DFT results

Calculations on ordered Mg0.75Zn0.25O [Imm2] ([100] axis strained uniaxially by -1%) with DFT (PBE) yield an orientationally averaged effective hole mass (harmonic average) of 1.994 m_0, an energy relative to the unstrained structure of 0.384 meV per atom and a uniaxial stress (+ tensile, − compressive) of -1.001 GPa. With WC, we obtain for a two-dimensional (2D) nanosheet of Bi2Se3 an orientationally averaged effective hole mass (harmonic average) of 0.972 m_0.